DFT results

compound & space group & case & theory & remark & electron affinity [eV] \\
\hline
AsBrSb₄Te₄ & - & neutral V_{Te} center (site 1 of 4) in a sheet, 20-atom cell & DFT-r2SCAN & doubtful & 5.2 \\
SnGe & F-43m & (110) surface, 4.3 Å film, hydrogen-capped & DFT-PBE & - & 3.6 \\
ordered Mg₀.₂Zn₀.₈S₀.₂Se₀.₈(112̄0) surface & R3m & 8.0 Å film & DFT-PBEsol & - & 3.7 \\
BiSbSe₃(010) surface & Cc & 14.9 Å film & DFT-PBEsol & - & 4.2 \\
BaSSe(010) surface & Cc & 4.8 Å film & HSE06@PBE & - & 3.1 \\
Au₂BaO₄Pb(010) surface & C2/m & 7.6 Å film & PW91 & - & 4.4 \\
SnGeSeTe & R3m & (11-20) surface, 6.3 Å film & DFT-PBEsol & - & 4.2 \\
HScTe₃Zn₂(112̄0) surface & P6̄m2 & 7.8 Å film & DFT-r2SCAN & - & 4.5 \\